Formula  System  Theory  Lattice constant a [Å]  c [Å]  Mean distance between the dopant and its 4 nearest neighbours [Å]  Relative change in mean atomic volume [%]
chalcopyrite MgSiAs2  Mn_Mg defect, site fraction 1/10  DFT (r2SCAN)  5.902  10.71  2.562  -0.361